Calculations on K2CO2(CO3) (space group Amm2) with DFT (r2SCAN) yield an electronic permittivity of 2.27, a lowest optical vibration at Γ of -69 cm⁻¹ and a highest vibration at Γ, with the longitudinal shift of 2433 cm⁻¹.
Calculations on PbV2O6 (space group R3) with DFT (r2SCAN) yield a volume of 13.7 Å³ per atom.